Calculated properties

1. cubic BN, Mg-vacancy pair (MgB–VB), charge -1, spin 1/2, about C1 symmetry, nucleus: B with 4 N at 1.50 to 1.58 Å, 1.53 Å from the atom with the most spin: DD-PBE0 on HSE06 geometries (remark: the ground state is unsure) ¹¹B Fermi contact term A_iso -16.1 MHz, ¹¹B anisotropic hyperfine constant b (A∥ = a + 2b) 2.44 MHz, ¹¹B quadrupolar coupling constant C_Q -0.65 MHz, local spin population from Voronoi analysis -0.006 electrons